Ba4Fe2I5S4 (I4/m), at 300 K; r2SCAN+rVV10; κph ∥ a 0.80 W m⁻¹ K⁻¹; b-direction phonon thermal conductivity kph 0.80 W m⁻¹ K⁻¹; lattice thermal conductivity κl in the c direction 1.2 W m⁻¹ K⁻¹
Cu2MoO5 (C2/m), at 300 K; DFT-r2SCAN; force from third-order IFCs as % of that from second-order IFCs at classical thermal displacements 16; percentage contribution of four-phonon processes to the scattering of heat-carrying phonons 29; coherence contribution to lattice thermal conductivity in percent 24
Li2Cu2O(SO4)2 (P42); DFT-r2SCAN; average volume per atom 11.7 Å³ per atom
magnesium carbodiimide (P63/mmc), electrons in the conduction band; r2SCAN + spin-orbit coupling; maximum PF/τ at 300 K 15 ×10¹⁰ W/(m K² s); maximum PF/τ at 600 K 46 ×10¹⁰ W/(m K² s); maximum PF/τ at 900 K 82 ×10¹⁰ W/(m K² s)